PBEsol on r²SCAN geometries predicts that Ta on Zr's site at the I2 stacking fault on (0001) in Zr in P63/mmc (remark: not checked against measurements) has a segregation energy at the site closest to the fault plane (negative = bound) of -0.097 eV.

r2SCAN meta-GGA predicts that Ga on Rh's site at the intrinsic stacking fault on (111) in Rh in Fm-3m (remark: not checked against measurements) has a segregation energy at the site closest to the fault plane (negative = bound) of -0.138 eV.

PBEsol on r²SCAN geometries predicts that Mn on In's site at the antiphase boundary on (110) in InAs in F-43m (after sliding sideways from the ideal structure, charge -1) (remark: not checked against measurements) has a segregation energy at the site closest to the fault plane (negative = bound) of 0.268 eV and a segregation energy at the lowest-energy site near the fault (negative = bound) of -0.040 eV.

PBEsol on r²SCAN geometries gives the Te vacancy at the intrinsic stacking fault on (111) in ZnTe in F-43m (charge 0) (remark: not checked against measurements; a lower structure may be missing) a segregation energy at the site closest to the fault plane (negative = bound) of -0.003 eV.